DFT results

PET-OMAD-S (machine-learned potential) predicts that hexagonal Ir2B3 [P63/mmc] has an E_form of -0.1 eV atom⁻¹.
DFT-r2SCAN predicts that monoclinic Ta2VMnCo2 [C2/m] (remark: doubtful) has an E_form of -0.2 eV atom⁻¹.
DFT-r2SCAN gives LaPtC2 [Amm2] an E_form of -0.4 eV atom⁻¹.
rSCAN predicts that tetragonal HfPt5Al [P4/mmm] (remark: doubtful: it includes the strain energy of another functional's geometry) has an E_form of -1.0 eV atom⁻¹.